First-principles data

hexagonal HgZnS₂ (P6₃mc), Au substitutional on Hg, 1 of 8 replaced
functional: PBEsol
remark: doubtful: the moment doesn't fit the electron count, so bands are partly filled on this k-mesh
total magnetization of the cell: 0.555 μB
maximum site-projected spin moment: 0.113 μB

tetragonal Hf₂GeSiO₈ (I4̄)
functional: MACE-MPA-0 (machine-learned potential)
Hill shear modulus: 96.49 GPa
E_Hill: 253.0 GPa
C11: 411.2 GPa
C12: 168.2 GPa
C13: 140.2 GPa
C33: 312.1 GPa

tetragonal LaAgOS (P4/nmm), (100) slab, t_film = 16.4 Å
functional: HSE06+D3(BJ)-ATM
theoretical band gap Eg: 2.04 eV

trigonal Hf₄ZrTi₃S₁₆ (P3̄m1)
functional: r2SCAN+D3(BJ)
electron effective mass m*: 0.76 mₑ